| Crystal | Space group | Case | Functional | Remark | Result |
|---|---|---|---|---|---|
| Co3CuNi4 | P2/m | - | SevenNet-l3i5 (machine-learned potential) | - | transverse elastic wave velocity in the polycrystal 3.137 km s⁻¹; Debye temperature from elastic constants 471.1 K |
| SnS2 | I-42d | Bi substituting for Sn, 1 in 10 | r2SCAN meta-GGA | - | cell parameter a 5.907 Å; lattice constant c 10.04 Å; average distance from the dopant site to its 4 nearest neighbors 2.603 Å; relative variation of the volume per atom 1.430 % |
| SbNS | P21/c | - | rev-vdW-DF2 | - | volume per atom 29.6 Å^3/atom |
| ordered PbS0.5Se0.25Te0.25 | No. 5 | neutral interstitial lead, pure-element reservoirs, 32-atom supercell | TM | doubtful: it includes the strain energy of another functional's geometry | ΔEf 1.64 eV |
| PtCu3 | No. 221 | iron substitutional on copper, 1 in every 24 substituted | PET-OMat-S (machine-learned potential) | - | ΔE_sub 0.24 eV |
| ordered PtS0.8Se0.6Te0.6 | No. 156 | - | r2SCAN meta-GGA | - | N(E) within ~0.4 eV of EF 0.240 states/eV per atom |
| CaZnPH | P63mc | (11-20) surface, 4.0 Å film | r²SCAN+rVV10 | - | VBM depth below vacuum 4.72 eV |
| Hf2Zr2C3O | No. 166 | nitrogen substitutional on oxygen, 1 in every 4 substituted | MACE-MPA-0 (machine-learned potential) | - | ΔE_sub 1.93 eV |
| In4Sn | No. 125 | (001)-oriented surface, 13.1 Å thick layer | DFT-LDA | doubtful | workfunction 4.00 eV |
| TiIrAu | No. 12 | silver substitutional on iridium, 1 in every 12 substituted | SOGGA | - | N(E) within ~0.4 eV of EF 0.564 states/eV per atom |
| NaAg11Sb4O16 | P2 | - | SevenNet-0 (machine-learned potential) | - | highest zone-center phonon frequency of the computed cell 563.1 cm^-1 |
| La3ZnN | R-3c | O substituting for N, 1 in 6 | HSE06 hybrid DFT | - | N(E) within ~0.4 eV of EF 0.461 states/eV per atom |